Calculated properties

Within PBEsol on rescaled r2SCAN geometries, the Si-Cl pair (Si on Mo's site and Cl on Mo's site) in Mo (space group Im-3m) (108-site supercell) (remark: not checked against measurements; may not be converged with the k-mesh; only an order of magnitude, with no vibrational entropy) is found to have a log10 of the equilibrium association constant K = [XY]/([X][Y]) in dilute solution at 100 °C (pair and free-solute concentrations per host atom) of 1.4 and a log10 of the equilibrium association constant K = [XY]/([X][Y]) in dilute solution at 400 °C (pair and free-solute concentrations per host atom) of 1.1. The Mn-N pair (Mn on Cu's site and interstitial N) in CuAl2 (space group I4/mcm) (θ phase structure, 96-site supercell) was studied in r2SCAN (remark: not checked against measurements; the functionals find different magnetic states; may not be converged with the k-mesh; only an order of magnitude, with no vibrational entropy), where its log10 of the equilibrium association constant K = [XY]/([X][Y]) in dilute solution at 100 °C (pair and free-solute concentrations per host atom) equals 1.8 and its log10 of the equilibrium association constant K = [XY]/([X][Y]) in dilute solution at 400 °C (pair and free-solute concentrations per host atom) equals 1.6.